First-principles data

- CuSbF6 (space group R-3): DFT-HSE06 theoretical band gap E_g 0.74 eV
- Fr2PtSe2 (space group Immm): DFT-HSE06 theoretical band gap E_g 1.89 eV
- LiH2SI (space group Pmma): DFT-HSE06 theoretical band gap E_g 4.70 eV
- Rb2CaVF6 (space group Fm-3m): DFT-HSE06 theoretical band gap E_g 3.50 eV
- Tl6VBr8 (space group Fm-3m): DFT-HSE06 theoretical band gap E_g 2.34 eV
- MnS6Br2 (space group C2/m): DFT-HSE06 theoretical band gap E_g 2.82 eV
- MgCoAs2O7 (space group P21/c): r2SCAN+U theoretical band gap E_g 3.08 eV
- Ce(SH)2Cl (space group P21/m): DFT-HSE06 theoretical band gap E_g 3.66 eV
- Mg3SeS2 (space group Cc): DFT-HSE06 theoretical band gap E_g 4.08 eV
- C7H8ClNO (space group P21/c): DFT-HSE06 theoretical band gap E_g 3.46 eV
- K2IrH6 (space group Fm-3m): DFT-HSE06 theoretical band gap E_g 2.03 eV
- V2Ni2Rh (space group C2/m): DFT-r2SCAN theoretical band gap E_g 0.00 eV
- Pb3TeO4I2 (space group Amm2): DFT-HSE06 theoretical band gap E_g 2.61 eV
- C16H14F2N2O2 (space group P-1): DFT-HSE06 theoretical band gap E_g 4.52 eV
- InCrTe2 (space group R3m): DFT-HSE06 theoretical band gap E_g 0.00 eV
- Co2Pt (space group Pnma): DFT-HSE06 theoretical band gap E_g 0.00 eV